Computed values

We ran optB88-vdW//rev-vdW-DF2 on CH$_{3}$NCH$_{2}$(a) → CH$_{2}$NCH$_{2}$(a) + H(a) on the Si-terminated (112) face of the tetragonal polymorph of WSi$_{2}$ (remark: not checked against measurements; the surface itself rearranges) and found that its ΔE$_{rxn}$ (species adsorbed separately) is -0.48 eV. When the reaction Al(C2H5)F* → Al(C2H5)* + F* on Al-terminated Al3Ta(110) is calculated with rev-vdW-DF2 (remark: this method puts whole depositions too far uphill), the ΔE$_{rxn}$ (species adsorbed separately) is 0.66 eV. We ran r2SCAN+rVV10 on the reaction SiMe3(NMe2) → SiMe3* + NMe2* (SiMe3(NMe2) = (dimethylamino)trimethylsilane) on amorphous TiO2 with 4.1 OH per nm² (1.46 nm² cell) (remark: not checked against measurements; one patch of a glass that a learned potential made) and found that its ΔE, separated reactants → adsorbed products, annealed surface is -1.31 eV. When the reaction Ti(N(CH3)2)2Cl* + Al(CH3)2Cl2* → Ti(N(CH3)2)2(CH3)Cl* + Al(CH3)Cl2* on Al-terminated γ-TiAl(110) is calculated with rev-vdW-DF2 (remark: this method puts whole depositions too far uphill), the ΔE$_{rxn}$ (species adsorbed separately) is -0.23 eV. When the reaction H2O* + O* → 2 OH* on Sc/Si-terminated ScSi(010) (axes c < a < b) is calculated with optB88-vdW//rev-vdW-DF2 (remark: not checked against measurements; the program warned about an electronic state), the ΔE$_{rxn}$ (species adsorbed separately) is -1.23 eV. When the reaction Si-H* + HfI4 → Si-HfI3* + HI on H-passivated Si(100)-2×1 with each dimer atom bonded to one H (A = 1.18 nm² per cell) is calculated with HSE06-D3(BJ)//r2SCAN+rVV10 (remark: not checked against measurements), the adsorbed-product state energy with respect to the isolated reactants is 0.33 eV, the E(separated products) − E(separated reactants) is 0.86 eV and the ΔE$_{des}$ (gaseous product) is 0.53 eV. When the reaction H2 → H* + H* on clean Ir(111) (A = 1.02 nm² per cell) is calculated with r2SCAN+rVV10 (remark: not checked against measurements), the adsorbed-product state energy with respect to the isolated reactants is -0.95 eV. When CH$_{3}$CH* → CH$_{3}$* + CH* on the Mo/N-terminated β-Mo$_{2}$N(001) surface is calculated with optB88-vdW//rev-vdW-DF2 (remark: not checked against measurements), the ΔE$_{rxn}$ (species adsorbed separately) is -0.59 eV. We ran optB88-vdW//rev-vdW-DF2 on the reaction SiH3SiH2SiH2* → SiH2SiH2* + SiH3* on Si-terminated CoSi2(111) (remark: not checked against measurements; a pose with a barely broken bond is lower; a bond is so stretched that an adsorbate may be little more than its pieces) and found that its ΔE$_{rxn}$ (species adsorbed separately) is -1.12 eV. We ran rev-vdW-DF2//r2SCAN+rVV10 on the reaction OctSH → C8H17S* + H* (OctSH = 1-octanethiol) on clean W(110) (A = 1.48 nm² per cell) (remark: not checked against measurements) and found that its ΔE, separated reactants → adsorbed products, annealed surface is -3.77 eV. We ran optB88-vdW//rev-vdW-DF2 on the reaction of adsorbed NiCl$_{2}$ with adsorbed Al to form adsorbed AlCl and adsorbed NiCl on Al/Ni-terminated NiAl(110) (remark: this method puts whole depositions too far uphill) and found that its ΔE$_{rxn}$ (species adsorbed separately) is -0.95 eV. When Al(N(CH$_{3}$)$_{2}$)3Cl* → Al(N(CH$_{3}$)$_{2}$)2Cl* + N(CH$_{3}$)$_{2}$* on the Al-terminated Al$_{3}$Ti(110) surface is calculated with rev-vdW-DF2 (remark: this method puts whole depositions too far uphill), the ΔE$_{rxn}$ (species adsorbed separately) is -0.91 eV.